First-principles data

With DFT-PBEsol, we obtain for ScCuCoGa (F-43m) (on the lattice of ScIrCoGa) (remark: without LO-TO splitting) a highest optical phonon frequency at Γ of 263 cm^-1.

Calculations on IrRu (R3̄m, No. 166) with DFT (LDA) yield a mean density of states in a window of roughly ±0.2 eV centred on EF of 0.876 states/eV per atom, a mean magnitude of the group velocity on the Fermi surface of 7.210 10⁵ m/s, a Drude plasma energy ħω_p averaged over directions of 10.09 eV, an in-plane Drude plasma frequency of 10.26 eV, an intraband plasma frequency ωp (E ∥ c) of 9.730 eV and a (ρλ)_avg over directions of 3.957 10⁻¹⁶ Ω m².